DFT results

crystal & system & theory & remark & result \\
\hline
Si–N bond cleavage in Si(NH2)3-N(CH3)SiH3 (a cluster model of SiCN) by OH⁻ in aqueous solution & 3 extra explicit H2O, [etchant] = 1 M, associative alternative to the lowest pathway found & ωB97M-V/SMD//B3LYP-D4 & this method missed its lab check; ωB97M-V's Si-N barriers are far below those from measured etch rates & overall free-energy barrier ΔG‡ (25 °C, largest climb from the reactants or any earlier minimum) 64.4 kJ mol⁻¹ \\
the aqueous cleavage of the Si-F bond of Si(OSiH3)2(OH)-F (a cluster model of fluorinated SiO2) by OH⁻ & 3 further explicit waters, etchant at 1 mol/L, an alternative to the lowest path found, associative path & PBE0-D3(BJ)/SMD//B3LYP-D4 & this method missed its lab check & overall free-energy barrier ΔG‡ (25 °C, largest climb from the reactants or any earlier minimum) 70.4 kJ mol⁻¹ \\
the aqueous cleavage of the Hf-O bond of Hf(OH)3-OTi(OH)3 (a cluster model of doped or mixed HfO2) by H2O2 (keeping its O-O bond) & 3 further explicit waters, etchant at 1 mol/L, a path on which the metal first binds the new group & ωB97M-V/SMD//B3LYP-D4 & this method missed its lab check; the metal has fewer neighbors than in many solids, so may react far more easily than its film; the metal may hold too few waters; ωB97M-V's barriers on metals are below measured ones; forms with a further bridge, which can be much lower, were left out & effective activation Gibbs energy at 25 °C (maximum rise above the lowest preceding minimum, reactants and off-path minima included) 76.6 kJ mol⁻¹; decadic logarithm of the Eyring–Polanyi rate per bond in s⁻¹ at 25 °C with etchant at 1 mol dm⁻³ -0.6 \\
Si-F bond cleavage in Si(SiH3)3-F (cluster model of halogen-etched Si) by aqueous OH⁻ & microsolvated by 2 extra waters, 1 mol/L etchant, associative route & ωB97M-V/SMD//B3LYP-D4 & this method missed its lab check; rough, as its top isn't a saddle & overall free-energy barrier ΔG‡ (25 °C, largest climb from the reactants or any earlier minimum) 33.4 kJ mol⁻¹; decadic logarithm of the Eyring–Polanyi rate per bond in s⁻¹ at 25 °C with etchant at 1 mol dm⁻³ 6.9 \\
aqueous cleavage of the Si-H bond of SiH(SiH3)2-H (a cluster model of silicon) by water (helped by F⁻) & microsolvated by 3 extra waters, 1 mol/L etchant, associative route & PBE0-D3(BJ)/SMD//B3LYP-D4 & this method missed its lab check & overall free-energy barrier ΔG‡ (25 °C, largest climb from the reactants or any earlier minimum) 103.5 kJ mol⁻¹; decadic logarithm of the Eyring–Polanyi rate per bond in s⁻¹ at 25 °C with etchant at 1 mol dm⁻³ -5.3 \\
the aqueous oxidation of the Si-Si bond of SiH2(OH)-SiH2F (a cluster model of silicon) by H2O2 & 3 further explicit waters, etchant at 1 mol/L, multistep oxidation & ωB97M-V/SMD//B3LYP-D4 & this method missed its lab check & overall free-energy barrier ΔG‡ (25 °C, largest climb from the reactants or any earlier minimum) 68.0 kJ mol⁻¹; decadic logarithm of the Eyring–Polanyi rate per bond in s⁻¹ at 25 °C with etchant at 1 mol dm⁻³ 0.9; base-10 logarithm of the second-order rate constant per bond in L/(mol·s) from the Eyring equation at 25 °C and infinite dilution 0.9 \\
the aqueous cleavage of the Si-C bond of Si(NH2)3-CH2SiH3 (a cluster model of SiCN) by water & 3 further explicit waters, in pure water, associative path & LC-ωPBE-D3(BJ)/SMD//B3LYP-D4 & this method missed its lab check; probably overstates the barrier, as another protonated group would leave first & effective activation Gibbs energy at 25 °C (maximum rise above the lowest preceding minimum, reactants and off-path minima included) 144.0 kJ mol⁻¹; common logarithm of the transition-state theory (TST) rate per bond per second in pure water at 25 °C -12.4 \\
the aqueous cleavage of the Si-N bond of Si(NH2)3-NHBH2 (a cluster model of SiBN) by OH⁻ & 3 further explicit waters, etchant at 1 mol/L, associative path & PBE0-D3(BJ)/SMD//B3LYP-D4 & this method missed its lab check; ωB97M-V's Si-N barriers are far below those from measured etch rates & overall free-energy barrier ΔG‡ (25 °C, largest climb from the reactants or any earlier minimum) 68.3 kJ mol⁻¹; decadic logarithm of the Eyring–Polanyi rate per bond in s⁻¹ at 25 °C with etchant at 1 mol dm⁻³ 0.8 \\